First-principles data

Formula, System, Method, Shortest bond from adsorbate N to surface Ir [angstrom], Largest change in nitrogen-oxygen bond length on adsorption [angstrom]
"NO on a (2×2)-O overlayer at fcc hollows on Ir(111), θ_O = 1/4 ML", "coverage 0.98 per nm², intact", r2SCAN+rVV10, 1.75, 0.000